First-principles data

Tl₄UO₅ in I4/m, #87 by r2SCAN => E_above_hull 0.0 meV atom⁻¹, cohesive energy Ec 4.62 eV atom⁻¹, volumetric mass density 9.59 g/cc, formation enthalpy with spin-orbit coupling -1.783 eV atom⁻¹
Cs₂PbBr₂Cl₄ in I4/mmm, #139 by r2SCAN+rVV10 => dNN(Pb–Cl) 2.56 Å, dNN(Pb–Br) 2.67 Å, dNN(Cs–Cl) 3.70 Å
ScHfCo₂ in P4/mmm, #123 by r2SCAN => ωp 4.94 eV, r.m.s. Fermi speed 6.32 ×10⁵ m/s, resistivity–mean free path product (ρλ) 12.9 ×10⁻¹⁶ Ω m², minimum unscreened plasma frequency 4.88 eV, highest plasma frequency ωp in any direction 4.97 eV, product of bulk resistivity and mean free path (ρ0λ) along the optimal axis 12.7 ×10⁻¹⁶ Ω m²
La₃ZrN₄ in Cmmm, #65 by r2SCAN => electronic density of states at the Fermi level N(EF) 0.19 per eV per atom
CaLaPt₄Sn₂ in P6̄m2, #187 by r2SCAN => number of 5s electrons per tin atom in filled states 1.4, band center ε_5s − EF of occupied Sn states -8.04 eV, number of 5p electrons per tin atom in filled states 2.8, band center ε_5p − EF of occupied Sn states -3.61 eV
LaAgPF in P4/nmm by r2SCAN => electron effective mass 0.14 m₀
LaRuGeF in P4/nmm, #129 by HSE06 => calculated band gap Eg 0.00 eV
YNiAl in Pbcm by r2SCAN => formation energy per atom -0.58 eV atom⁻¹
TlCuNpBr₆ in P3̄1c, #163 by r2SCAN+U+rVV10 => absolute value of the spin moment μS at the Np site (SOC included) 2.84 μB, total spin mag. moment incl. SO coupling 2.88 μB per formula unit
KFeHBP₂O₉ in P1̄, #2 by r2SCAN+U => valence-band hole effective mass at an angle of 3° to a 5.7 m₀, hole mass 12° off the (010) normal 18 m₀, m* of holes at 14° from the normal to (001) 39 m₀
MnNiPtAl in F4̄3m, #216 by r2SCAN => formation energy per atom -0.69 eV atom⁻¹
Ba₂Y₂O₅ in C2/m, #12 by r2SCAN => zz component of the Ba electric-field-gradient tensor in its principal axis system 8.11 ×10²¹ V/m², EFG asymmetry parameter η at the Ba site 0.28, modulus of the barium nuclear quadrupole coupling e²Qq/h 46.3 MHz, highest NQR transition frequency for Ba 23.4 MHz, zz component of the Y electric-field-gradient tensor in its principal axis system 2.66 ×10²¹ V/m², EFG asymmetry parameter η at the Y site 0.27